Computed values

DD-PBE0 on HSE06 geometries predicts that the Fe_{B} defect in c-BN (charge 0, spin 5/2, about Td symmetry, nucleus: Fe with 4 N at 1.81 Å, part of the defect and with the most spin) (remark: transition-metal guests' couplings missed their lab check; the orbital term is left out, and may be large) has an isotropic ⁵⁷Fe hyperfine coupling constant A_iso of -12.6 MHz and an anisotropic ⁵⁷Fe hyperfine coupling constant b (A∥ = a + 2b) of 0.00 MHz.
r2SCAN+rVV10 predicts that the etch step (*NH)Si(CH3)3 + HF(g) → *NH2 + SiF(CH3)3(g) (HF breaking the last Si-N back bond) on α-cristobalite SiO2 cut along the (101) plane and hydroxylated to 4.9 Q³ Si–OH groups per nm² (A_cell = 1.63 nm²) (remark: not checked against measurements) has a reaction energy ΔEr (free reactants → free products) of -0.73 eV, a ΔE_rxn from isolated reactants to adsorbed products (before desorption) of -1.25 eV and an E_des of the gaseous product of 0.52 eV.
r2SCAN ΔSCF predicts that a Zn atom (neighbours O at 1.88, 1.92, 1.96 and 2.13 Å; nearest metal In at 3.03 Å) in amorphous In-Ga-Zn-O (In:Ga:Zn = 2:3:1) (defect-free quenched configuration #4) (remark: not checked against measurements; a learned potential made the glass) has a Zn 2p core-level shift (CLS) from the mean Zn binding energy in the pristine film of 0.12 eV.
r²SCAN predicts that Br impurity at the Sigma 3 (112) symmetric tilt boundary about [1-10] in bcc Mo (Mo-site substitution at the loosest site, GB area per solute 0.73 nm²) (remark: this method missed its lab check) has a ΔE_seg (bulk Mo substitutional reference, negative = exothermic segregation) of -0.31 eV.
HSE06 ΔSCF on r2SCAN geometries predicts that an O atom (neighbours Ga at 1.83 Å (which has 4 O), Ga at 1.90 Å (5 O), Zn at 2.02 Å (3 O); 3.66 Å from the defect) at an O vacancy holding one H (charge -1; as H on metal; the missing O was bonded to 1 In, 1 Ga and 1 Zn; nearest metals Ga at 1.8 Å, Zn at 2.1 Å, In at 2.6 Å, Zn at 3.0 Å and Ga at 3.2 Å) in amorphous In-Ga-Zn-O (In:Ga:Zn = 1:2:1) (remark: not checked against measurements; a learned potential made the glass; it may ionize in a larger cell; metals trap two of the electrons, and in HSE06 such forms are almost never as stable as charge +1; without the cell's charged background, about 0.2 eV higher per unit of positive charge) has an O 1s core-level shift (CLS) from the mean O binding energy in the pristine film of -1.02 eV.
r2SCAN+rVV10 predicts that a surface O atom (bonded to 4 La; 0.9 Å below the adsorbate-free surface's top heavy atom) beside reacted SiMe3Cl (split into C3H9Si (on O) and Cl (on La)) on bare hexagonal La2O3(0001) (coverage 0.83 per nm²) (remark: other products may be lower) has a min. O-La bond distance of 2.27 Å and a largest bonded O–La distance of 2.64 Å.
rev-vdW-DF2 gives the band of the antisymmetric deformation of CH3 bonded to Si (2 modes per cell) at the reacting site after the step SiMe3(NMe2) → SiMe3* + NMe2* on bare W(110) (1.1 nm² cell) (remark: such values missed their lab check in r2SCAN+rVV10; the product may have lower forms) an intensity-weighted average harmonic wavenumber of 1392 1/cm.
DFT-LDA gives Hf0.5Zr0.5O2 (polar orthorhombic Pca2₁) doped with Pr on 12.5% of the cation sublattice and charge-balanced by vacancies on 3.12% of O sites (no applied stress, random alloy modelled by one Hf14Zr14Pr4O62 SQS, single-domain, axis convention: 1 the longest axis, 3 parallel to P on the fluorite-referenced branch) (remark: not checked against measurements) a piezoelectric coefficient d33 of -3.1 pm/V, a piezoelectric coefficient d31 of 1.8 pm/V, a piezoelectric coefficient d32 of -2.7 pm/V, a piezoelectric coefficient d15 of 3.6 pm/V, a piezoelectric coefficient d24 of 12.4 pm/V and a d33,f (clamped film, along c) of -3.45 pm/V.
r2SCAN with a full core hole predicts that an O atom (neighbours In at 2.10 Å (which has 5 O), In at 2.15 Å (5 O), In at 2.21 Å (5 O), In at 2.52 Å (6 O); 2.56 Å from the defect) at an O vacancy (charge 0; the missing O was bonded to 3 In; nearest metals In at 1.5 Å, In at 2.1 Å, In at 2.5 Å, Zn at 2.8 Å and Zn at 3.3 Å) in amorphous In-Ga-Zn-O (In:Ga:Zn = 4:2:3) (remark: such values missed their lab check; a learned potential made the glass) has an O K-edge absorption onset shift relative to the same atom without the defect of -0.56 eV and an E_centroid(with defect) − E_centroid(without defect) for the same atom's O K-edge absorption of 0.02 eV.
LAK on r2SCAN geometries gives an In atom (bonded to 4 O; to 5 O without the defect; 2.28 Å from the defect) at an O vacancy (charge +2; the missing O was bonded to 2 In and 1 Ga; nearest metals In at 2.3 Å, In at 2.3 Å, Ga at 3.2 Å, Ga at 3.3 Å and Ga at 3.3 Å) in amorphous In-Ga-Zn-O (In:Ga:Zn = 1:1:2) (remark: such values missed their lab check, which had only other elements; a learned potential made the glass; includes a lasting rearrangement of the glass) a quadrupole coupling constant C_Q of ¹¹⁵In of -233 MHz.
transition-state theory on r2SCAN+rVV10 gives the etch step (*Ge)(*GeH)2Ge(OH) + H2O(g) → (*Ge)(*GeH)Ge(OH)2 + *GeH2 (H2O breaking the Ge-Ge chain bond) on Ge(110):H (1 H per top Ge) (A_cell = 1.36 nm²) (remark: this method missed its lab check on barriers) a log10 of the elementary-step rate per free surface site in s⁻¹ from the gas at p = 1 Torr and T = 25 °C of -25.6, a log10 of the elementary-step rate per free surface site in s⁻¹ from the gas at p = 1 Torr and T = 250 °C of -13.9, a log10 of the elementary-step rate per free surface site in s⁻¹ from the gas at p = 1 Torr and T = 600 °C of -7.5, a log10 of the rate constant in s⁻¹ for reaction from the adsorbed state at 25 °C of -21.8, a log10 of the rate constant in s⁻¹ for reaction from the adsorbed state at 250 °C of -7.9 and a log10 of the rate constant in s⁻¹ for reaction from the adsorbed state at 600 °C of -0.6.
ωB97X-D3(BJ) predicts that the reactant complex of the gas-phase abstraction Ru(cymene)(chd) + CH3 → Ru(cyclo[C(CH(CH3)2)CHCHC(CH2)CHCH])(chd) + CH4 (doublet; chd: 1,3-cyclohexadiene, cymene: p-cymene) has a r(C–H) of the scissile bond of 1.10 Å, a C–H Mayer BO (bond cleaved in the reaction) of 0.95, a distance between the C and H atoms that become bonded in the reaction of 2.80 Å and a MBO(C–H) for the bond formed during the reaction of 0.02.
HSE gives a Hf_{Si}-C_{Si} pair in beta-Si3N4 in #176 (total magnetic moment 1 μB for q = -1 and 0 μB for q = -2) (remark: it has rearranged away from the named sites) a generalised configuration coordinate offset ΔQ between the -1 and -2 charge states of 6.08 amu^½ Å and a maximum atomic displacement between charge states -1 and -2 of 1.16 Å.
DFT-LDA predicts that zb-AlN:Zn,Ge with Zn on 4.17% and Ge on 4.17% of cation sites (zero external stress, random alloy modelled by one Al44Zn2Ge2N48 SQS) (remark: not checked against measurements) has a lattice parameter a of 4.352 Å.
r2SCAN on HSE06 geometries predicts that the Mo_{Zn} defect in ZnO (charge +3, spin 1/2, about Cs symmetry, nucleus: Mo with 5 O at 1.79 to 2.16 Å, part of the defect and with the most spin) has a spin density integrated over the atom's Voronoi cell of 0.780 electrons.
rev-vdW-DF2 with HSE06 band edges predicts that the Mn_{Zr} defect in antiferroelectric PbZrO3 (μi = μi(pure element) for every species) (remark: not checked against measurements) has an energy of defect formation with the Fermi level at the gap centre of 5.53 eV and an energetically most favorable charge state, Fermi level halfway between VBM and CBM of 0.00 e.
DD-PBE0 predicts that substitutional Cl at the O site in a-InGaZnO with In:Ga:Zn = 1:3:6 (site-averaged) (remark: a learned potential made the glass; not checked against measurements; a lower hop is often missed; one hop doesn't show how mobile it is; the sites that gave a value needn't be typical) has a lowest energy barrier for one Cl jump between sites at charge state +1 of 1.25 eV.
rev-vdW-DF2 predicts that the surface reaction RhO(CH2CHCHCH2)_ads → Rh(CH2CHCHCH2)_ads + O_ads on single-crystal Rh(100) (remark: this method missed its lab check) has an activation energy from the adsorbed reactant of 0.21 eV.
PBE0-D3(BJ) gives gaseous CF2C(OH)CHC(CF3)OH an electric dipole moment of 3.64 D, an E(HOMO) of -6.56 eV, a calculated frontier orbital energy gap of 5.48 eV, a zero-point vibration energy of 225.6 kJ/mol and a standard absolute entropy, 298 K of 436 J/(mol K).
DD-r2SCAN gives a Si_{i}-Sb_{Si} pair in Si (μ_tot(q = +3) = 0 μB, μ_tot(q = +2) = 1 μB, q = +2 in a metastable atomic configuration) (remark: the pair isn't bound at some charges; the carrier changes its orbital on the way; such barriers missed their lab check, and real ones can be far lower) a Marcus electron-capture barrier, q = +3 of 0.34 eV, an Eb,p (classical, CC diagram, q = +2 before capture) of 0.02 eV and a hole capture barrier from Marcus theory (initial charge state +2) of 0.01 eV.
HSE06 on r2SCAN geometries gives an O atom (bonded to 3 Ga at 1.83 to 2.30 Å) in non-crystalline In-Ga oxide of metal composition In:Ga = 1:5 (defect-free quenched configuration #6) (remark: such values missed their lab check; a learned potential made the glass) a NQCC C_Q for ¹⁷O of 5.73 MHz.
PBEsol on rescaled r2SCAN geometries gives a free-standing 0.49 nm thick (111) film of ScAl in Pm-3m (5 atomic layers, both faces Al-terminated, 300 K, current along [10-1]) (remark: not checked against measurements; partly reconstructed from the ideal cut; functionals differ widely on its moments) a ballistic Landauer conductance per width of 3.46 G₀/nm, a ballistic conductance per unit cross-sectional area of 0.555 ×10¹⁵ S/m², a specific ballistic conductance (G/A) divided by its bulk value of 1.46 and a relative conductivity σ/σ_bulk (constant-τ approximation, same τ for both) of 0.982.
a collision-limit estimate on ωB97M-V//PBE0-D3(BJ) predicts that the gas-phase reaction LaCp3 → LaCp2 + Cp (remark: not checked against measurements) has a log10 of an upper bound on the high-pressure rate constant in s⁻¹ at 200 °C of -26.1, a log10 of an upper bound on the high-pressure rate constant in s⁻¹ at 300 °C of -17.8 and a log10 of an upper bound on the high-pressure rate constant in s⁻¹ at 400 °C of -12.0.
ωB97X-D3(BJ) predicts that the gas-phase ligand exchange Hf(CH3O)4 + SiH3N(CH3)2 → Hf(N(CH3)2)(CH3O)3 + SiH3OCH3 has a Hf–O interatomic distance for the bond that reacts in the first reactant of 1.93 Å, a first-reactant Mayer bond order for the Hf–O bond that undergoes reaction of 0.98, a Hirshfeld atomic charge on hafnium in reactant 1 of 0.88 e, a Si–N interatomic distance for the bond undergoing reaction in the second reactant of 1.72 Å, a Si-N Mayer BO (reacting bond, reactant 2) of 1.11 and a Si Hirshfeld charge (reactant 2) of 0.34 e.
DD-r2SCAN gives F on O's site in Si2N2O in Cmc21 (net spin 0 μB at charge +1 and 1 μB at charge 0) (remark: one charge is never the lowest (negative U); such values missed their lab check) a vertical photoionization energy for electron emission from charge state 0 of 5.48 eV and a vertical emission energy for radiative capture of a hole by the defect in charge state 0 of 2.56 eV.
ωB97M-V//ωB97X-D3(BJ) predicts that the gas-phase protolysis Ti(OH)Br3 + H2O → Ti(OH)2Br2 + HBr (remark: this method missed its lab check on transition metals' reaction enthalpies) has a ΔH_rxn at 298 K of 6.9 kJ/mol, a Gibbs free energy change for the reaction at 100 °C and 1 bar of 10.6 kJ/mol, a Gibbs free energy change for the reaction at 200 °C and 1 bar of 10.8 kJ/mol, a Gibbs free energy change for the reaction at 300 °C and 1 bar of 10.7 kJ/mol and a Gibbs free energy change for the reaction at 400 °C and 1 bar of 10.4 kJ/mol.
GGA-PBEsol gives C diffusion along the coincidence-site-lattice interface between Rh(111) and N-terminated WC-structured TaN(0001) (surface cell ratio 16:13, misorientation 13.9°, ε1 = 1.5% and ε2 = 1.5% in TaN) (remark: the same calculation in r2SCAN missed its lab check; an idealized interface) an activation energy for diffusion along [-101] (including any defect formation energy) of 1.47 eV, an activation energy for diffusion along [1-21] (including any defect formation energy) of 1.47 eV, a minimum activation energy over directions, referenced to bulk diffusion of -0.35 eV and a segregation-corrected activation energy difference, Qgb + E_seg − Q_bulk (easiest direction) of -0.53 eV.
TASK predicts that Ti on Al's site near the interface of amorphous Al2O3 on amorphous InGaZnO4 (1.3 Å into the amorphous Al2O3 from interface 1) (remark: one site in one model; one charge is only metastable; the same calculation in HSE06 missed its lab check) has a (+1/0) charge transition level above the VBM of amorphous InGaZnO4 of 2.86 eV.
r2SCAN+rVV10//rev-vdW-DF2 predicts that an adlayer of CuCp on Al/Cu-terminated η2-CuAl(001) (axes b < c < a) (slab cell with a surface area of 1.23 nm²) (remark: not checked against measurements) has an adsorbate formation energy averaged over the layer, 0.8 nm⁻², with chemical potentials set by Cu(s), CH4(g) and H2(g) of 5.90 eV, an adsorbate formation energy averaged over the layer, 1.6 nm⁻², with chemical potentials set by Cu(s), CH4(g) and H2(g) of 5.95 eV, an adsorbate formation energy averaged over the layer, 2.4 nm⁻², with chemical potentials set by Cu(s), CH4(g) and H2(g) of 5.95 eV, an adsorbate formation energy averaged over the layer, 3.2 nm⁻², with chemical potentials set by Cu(s), CH4(g) and H2(g) of 5.96 eV, an adsorbate formation energy averaged over the layer, 4.1 nm⁻², with chemical potentials set by Cu(s), CH4(g) and H2(g) of 6.40 eV and an adsorbate formation energy averaged over the layer, 4.9 nm⁻², with chemical potentials set by Cu(s), CH4(g) and H2(g) of 6.62 eV.
r2SCAN ΔSCF on r2SCAN+rVV10 geometries gives a surface Ir atom (bonded to 9 Ir, and to Mo of the adsorbate; 0.1 Å above the adsorbate-free surface's top heavy atom) beside the adsorbed product of the step MoO2Cl2 → MoOCl2* + O* on bare (111)-oriented iridium surface (adsorption density 0.98 nm⁻²) (remark: its lab check passed, but had no case like this; the product may have lower forms) an Ir 4f7/2 core-level binding energy relative to EF (calibrated against one experimental peak) of 60.81 eV, an Ir 4f7/2 BE shift from the substrate signal of 0.00 eV, an initial-state term of ΔEB(Ir 4f7/2) relative to the substrate line of -0.16 eV and a ΔBE_final(Ir 4f7/2) vs. substrate peak of 0.16 eV.
optB88-vdW//rev-vdW-DF2 predicts that cyclo-[CH(CH2CH3)CH2CH2CH2CH2] on Al-terminated NiAl(100) (remark: the same calculation in rev-vdW-DF2 missed its lab check) has an E_ads (negative if bound) of -0.66 eV and a reaction energy of formation from gaseous CH4 and gaseous H2 of 4.00 eV.
HSE gives a H_{i}-B_{Ga} pair in GaAs (charge 0, spin 1/2, about C3v symmetry, nucleus: Ga with 4 As at 2.45 Å, 6.59 Å from the atom with the most spin, mean of 3 alike) a spin density integrated over the atom's Voronoi cell of 0.005 electrons, a site-projected net spin of s character (PAW sphere) of 0.002 electrons, a Np↑ − Np↓ in the atom's PAW sphere of 0.002 electrons and an atomic d spin population ρd (PAW sphere) of 0.001 electrons.